Simulation summary

* ordered ZnSe0.25S0.75 in P-43m, Sn_S defect, atomically ordered alloy: G0W0@r2SCAN + r2SCAN relaxation energies (remark: the host's gap may be too narrow; not converged with the cell's size; not checked against measurements) (+2/+1) thermodynamic transition level above the valence band edge 0.98 eV
* ZnTe in F-43m, Cu on Zn's site, in its lowest form at each charge: DFT-r2SCAN (remark: not checked against measurements) (0/−1) thermodynamic transition level above the valence band edge 0.17 eV, rate of change with pressure of E_T − E_V for the (0/-1) level -8 meV/GPa, d(E_C − E_T)/dp, 0/-1 level 109 meV/GPa [experimental value: ZnTe (F-43m): defect level above the valence band = 0.15 eV (for Cu, acceptor, Cu on Zn site)]
* HfSiO4 in I41/amd, Ni on Hf's site, in its lowest form at each charge: DD-r2SCAN (remark: not checked against measurements) (0/−1) thermodynamic transition level above the valence band edge 1.72 eV, rate of change with pressure of E_T − E_V for the (0/-1) level -31 meV/GPa, d(E_C − E_T)/dp, 0/-1 level 55 meV/GPa
* wurtzite AlN, Ge_Al–Ti_Al, ground-state configuration in each charge state: DFT-r2SCAN (remark: the pair may not be bound; its two charges lie on unlike sites or axes; not checked against measurements) (+2/+1) thermodynamic transition level above the valence band edge 2.57 eV, rate of change with pressure of E_T − E_V for the (+2/+1) level 7 meV/GPa, d(E_C − E_T)/dp, +2/+1 level 35 meV/GPa
* bixbyite La2O3, Sn_La defect, site 8a, first coordination shell 6 × O, average site–O distance 2.45 Å: DFT-HSE06 (remark: r2SCAN misplaces the host's 4f levels; the host's gap may be too narrow; this method missed its lab check) (+1/−1) thermodynamic transition level above the valence band edge 3.22 eV, (+1/−1) thermodynamic transition level below the conduction band edge 1.73 eV, (−1/−3) thermodynamic transition level above the valence band edge 4.58 eV, (−1/−3) thermodynamic transition level below the conduction band edge 0.37 eV
* 4H-SiC, pair made of vanadium incorporated on the silicon sublattice and a hydrogen interstitial defect, at the k site of Si, total magnetic moment 0 μ_B for q = +2 and 1 μ_B for q = +1: HISS (remark: this method missed its lab check) (+2/+1) thermodynamic transition level above the valence band edge 0.59 eV, (+2/+1) thermodynamic transition level below the conduction band edge 3.09 eV
* ordered In0.125Al0.875N in Cm, Re_Al defect, ordered alloy, Wyckoff position 4b, coordinated by 4 N at an average distance of 1.90 Å: DD-RSH-CAM (remark: spin-orbit coupling matters here, and is left out; less sure for a partly filled d or f shell) (+1/0) thermodynamic transition level above the valence band edge 3.64 eV, (+1/0) thermodynamic transition level below the conduction band edge 1.58 eV, (0/−1) thermodynamic transition level above the valence band edge 4.13 eV, (0/−1) thermodynamic transition level below the conduction band edge 1.08 eV
* zinc-blende BP in F-43m, Mn_B defect: DFT-HSE06 (remark: less sure for a partly filled d or f shell; this method missed its lab check) (+1/0) thermodynamic transition level above the valence band edge 0.27 eV, (+1/0) thermodynamic transition level below the conduction band edge 1.69 eV, (0/−1) thermodynamic transition level above the valence band edge 1.61 eV, (0/−1) thermodynamic transition level below the conduction band edge 0.35 eV
* 1T-HfS2 in P-3m1, Bi_S defect: DD-RSH-CAM (remark: spin-orbit coupling matters here, and is left out; a charge may not be stable; this method missed its lab check) (+1/0) thermodynamic transition level above the valence band edge 1.38 eV, (+1/0) thermodynamic transition level below the conduction band edge 0.68 eV, (0/−1) thermodynamic transition level above the valence band edge 1.47 eV, (0/−1) thermodynamic transition level below the conduction band edge 0.59 eV
* sinoite (Si2N2O), O_N defect, M_tot = 1 μ_B at q = 0, M_tot = 0 μ_B at q = -1, metastable state at q = -1: DFT-HSE06 (remark: one charge is never the lowest (negative U)) (0/−1) thermodynamic transition level above the valence band edge 4.45 eV, (0/−1) thermodynamic transition level below the conduction band edge 2.14 eV
* beta-Ga2O3, F_O–Vac_Ga, with the Ga site 4-coordinated by O (⟨d⟩ = 1.84 Å) and the O site 3-coordinated by Ga (⟨d⟩ = 1.91 Å), net spin moment 1 μ_B at q = -1, 0 μ_B at q = -2, q = -2 metastable: DFT-r2SCAN (remark: this method missed its lab check) (−1/−2) thermodynamic transition level above the valence band edge 1.38 eV, (−1/−2) thermodynamic transition level below the conduction band edge 1.65 eV
* ordered AlSb0.75As0.25 in P-43m, B_i defect, atomically ordered alloy: DFT-HSE06 (remark: a lower state may be missing; spin-orbit coupling matters here, and is left out; a charge may not be stable; this method missed its lab check) (+1/0) thermodynamic transition level above the valence band edge 1.00 eV, (+1/0) thermodynamic transition level below the conduction band edge 0.42 eV, (0/−1) thermodynamic transition level above the valence band edge 1.01 eV, (0/−1) thermodynamic transition level below the conduction band edge 0.41 eV